When tetragonal iron disilicide is calculated with r²SCAN, the E_form is -0.22 eV atom⁻¹. In experiments on it, the formation enthalpy is -77.8 kJ/mol (tetragonal).

When YIrH6 (space group R-3m) is calculated with RPA@r²SCAN, the E_form is -0.43 eV atom⁻¹.

We ran r²SCAN on intermetallic Li₈Sn (space group I4/mmm, No. 139) and found that its E_form is -0.19 eV atom⁻¹.

When Sc3Nb3Rh4In6 (space group Amm2) is calculated with GAM, the E_form is -0.31 eV atom⁻¹.

When HfVW₂O₁₀ (hafnium vanadium tungsten oxide) (space group Cm, No. 8) is calculated with TM (remark: doubtful: it includes the strain energy of another functional's geometry), the E_form is -2.38 eV atom⁻¹.

When yttrium disilicide (space group Fm3̄m, No. 225) is calculated with GGA-PBEsol, the E_form is 0.15 eV atom⁻¹.

When Gd2CN2O2 (space group P-3m1) is calculated with r²SCAN, the E_form is -2.33 eV atom⁻¹.

We ran rSCAN on BaFeSeO6 (space group P312) (remark: doubtful: it includes the strain energy of another functional's geometry) and found that its E_form is -1.63 eV atom⁻¹.

When YSc2InC (space group P4/mmm) is calculated with WC (remark: doubtful: it includes the strain energy of another functional's geometry), the E_form is -0.67 eV atom⁻¹.

When UAsSe (space group P4/nmm, No. 129) is calculated with GGA-PBEsol, the E_form is -0.90 eV atom⁻¹.

When ordered Sn₀.₅Ge₀.₂₅Si₀.₂₅ (space group R3̄m, No. 166) is calculated with HSE06 (remark: doubtful: it includes the strain energy of another functional's geometry), the E_form is 0.16 eV atom⁻¹.

We ran GGA-PBEsol on intermetallic Fe₂Co₂Sn (space group R3̄m, No. 166) and found that its E_form is 0.01 eV atom⁻¹.

We ran OFR2 on ZrAgGe (space group I4/mmm) (remark: doubtful: it includes the strain energy of another functional's geometry) and found that its E_form is -0.52 eV atom⁻¹.

When FrMnBi (space group P4/nmm) is calculated with SOGGA, the E_form is 0.04 eV atom⁻¹.

When In₂Ga₅P₄Sb₃ (space group R3m, No. 160) is calculated with LDA (remark: doubtful: it includes the strain energy of another functional's geometry), the E_form is -0.12 eV atom⁻¹.

When CsIn₂P (cesium indium phosphide) (space group I4₁/amd, No. 141) is calculated with MACE-MPA-0 (machine-learned potential), the E_form is 0.31 eV atom⁻¹.

When Nb₂Ge (niobium germanide) (space group I4/mcm, No. 140) is calculated with GGA-PBEsol, the E_form is -0.43 eV atom⁻¹.

When ordered Zr₁.₅Ti₁.₅Pb (space group P6̄m2, No. 187) is calculated with r²SCAN-L, the E_form is -0.06 eV atom⁻¹.

We ran BEEF-vdW on V2Ir (space group Fd-3m) and found that its E_form is -0.30 eV atom⁻¹.

We ran LDA on SrPdCuGe2 (space group I-4m2) (remark: doubtful: it includes the strain energy of another functional's geometry) and found that its E_form is -0.57 eV atom⁻¹.

We ran r²SCAN on intermetallic Fe₂Ru₂Pt₄Ni₅ (space group Cm, No. 8) and found that its E_form is -0.04 eV atom⁻¹.

When Mg4BiSe2Cl (space group I4/mmm) is calculated with r²SCAN, the E_form is -1.10 eV atom⁻¹.

When Zr₄SnTe₁₀ (zirconium tin telluride) (space group C2/m, No. 12) is calculated with PET-OMat-S (machine-learned potential) (remark: doubtful: it includes the strain energy of another functional's geometry), the E_form is -0.73 eV atom⁻¹.

We ran LDA on intermetallic CrNi (space group P4/mmm, No. 123) (remark: doubtful: it includes the strain energy of another functional's geometry) and found that its E_form is 0.03 eV atom⁻¹.

We ran r²SCAN+rVV10 on intermetallic Co₂PtAl₄ (space group Imm2, No. 44) (remark: doubtful: it includes the strain energy of another functional's geometry) and found that its E_form is -0.35 eV atom⁻¹.

We ran TPSS on Ga4GeSb2Se (space group I-42m) (remark: doubtful: it includes the strain energy of another functional's geometry) and found that its E_form is -0.18 eV atom⁻¹.

When InGaSeTe (space group P-6m2) is calculated with LAK (remark: doubtful: it includes the strain energy of another functional's geometry), the E_form is -0.50 eV atom⁻¹.

When YCo2In (space group Pmma) is calculated with GGA-PBEsol, the E_form is -0.28 eV atom⁻¹.

When Sc3YGaN5 (space group Imm2) is calculated with rMS-RPBEl (remark: doubtful: the cell isn't fully relaxed), the E_form is -1.32 eV atom⁻¹.

When Mg₂AlVO₆ (magnesium aluminum vanadium oxide) (space group R3, No. 146) is calculated with WC, the E_form is -2.80 eV atom⁻¹.

We ran MACE-MPA-0 (machine-learned potential) on UCoAs₂ (uranium cobalt arsenide) (space group P4/nmm, No. 129) and found that its E_form is -0.56 eV atom⁻¹.

When intermetallic V₂Mn (space group P3̄m1, No. 164) is calculated with GGA-PBEsol, the E_form is -0.24 eV atom⁻¹.